Computed values

At the r2SCAN meta-GGA level, a (211)-oriented surface of Ni4SiB (space group P4/nbm) (treated as non-magnetic) shows a surface energy σ of 2.1 J/m2.

According to r2SCAN meta-GGA, a (001)-oriented surface of β′-molybdic oxide (remark: may be polar) has a surface energy σ of 1.6 J/m2.

At the r2SCAN meta-GGA level, the (331) surface of LiNi2Al (space group Fm-3m) shows a surface energy σ of 1.7 J/m2.

At the r2SCAN meta-GGA level, the (10-14) surface of ZnNi(BO3)2 (space group R-3) (no spin) shows a surface energy σ of 1.0 J/m2.

At the r2SCAN meta-GGA level, a (100)-oriented surface of Li2MgGa (space group F-43m) shows a surface energy σ of 0.9 J/m2.

According to r2SCAN meta-GGA, a (100)-oriented surface of Be2PdO3 (space group P42/mmc) has a surface energy σ of 1.3 J/m2.

According to r2SCAN meta-GGA, the (101) surface of BaMg2Bi2 (space group Pnma) has a surface energy σ of 0.5 J/m2.

According to r2SCAN meta-GGA, a (021)-oriented surface of Ni2RhIr2 (space group Cmcm) has a surface energy σ of 2.4 J/m2.

According to r2SCAN+rVV10, a (11-1)-oriented surface of Au2SiTe3 (space group Cc) has a surface energy σ of 0.3 J/m2.

According to r2SCAN+rVV10, a (211)-oriented surface of CaCdSi (space group F-43m) (remark: may be polar) has a surface energy σ of 1.1 J/m2.

At the r2SCAN meta-GGA level, a (110)-oriented surface of LaAcAl2O6 (space group P4/mmm) shows a surface energy σ of 1.6 J/m2.

At the r2SCAN meta-GGA level, the (41-50) surface of LiCo3Ni4Si14 (space group R3) (no spin) shows a surface energy σ of 1.4 J/m2.

At the r2SCAN meta-GGA level, a (111)-oriented surface of Gd2Mn2Ni5Cu3 (space group Cmcm) shows a surface energy σ of 1.8 J/m2.

According to r2SCAN meta-GGA, a (311)-oriented surface of BaSrMgIrO6 (space group F-43m) (remark: may be polar) has a surface energy σ of 1.3 J/m2.

According to r2SCAN meta-GGA, the (0001) surface of Na2Pt3Sb (space group R-3m) has a surface energy σ of 0.7 J/m2.

At the r2SCAN+U level, a (302)-oriented surface of NaNbSb2O6 (space group Pa-3) (remark: may be polar) shows a surface energy σ of 0.8 J/m2.

According to r2SCAN meta-GGA, a (10-10)-oriented surface of Ta2CuZn3 (space group P63/mmc) has a surface energy σ of 2.1 J/m2.

According to GGA-PBEsol, a (11-22)-oriented surface of Cr3CoBe3B2 (space group P-62m) has a surface energy σ of 3.4 J/m2.

According to r2SCAN+rVV10, a (130)-oriented surface of Cs2Te2S (space group Cc) has a surface energy σ of 0.3 J/m2.

According to r2SCAN meta-GGA, a (100)-oriented surface of Rb3KBi4O12 (space group P4/mmm) has a surface energy σ of 0.7 J/m2.

At the r2SCAN+rVV10 level, a (10-14)-oriented surface of Al3AsSe3 (space group R3m) shows a surface energy σ of 0.7 J/m2.

At the r2SCAN meta-GGA level, a (11-23)-oriented surface of Ti3O (space group R-3c) shows a surface energy σ of 2.1 J/m2.

At the r2SCAN+rVV10 level, the (001) surface of PbSe3 (space group P21/m) shows a surface energy σ of 0.2 J/m2.

At the r2SCAN meta-GGA level, a (001)-oriented surface of ScSbS3 (space group Pna21) (remark: may be polar) shows a surface energy σ of 0.4 J/m2.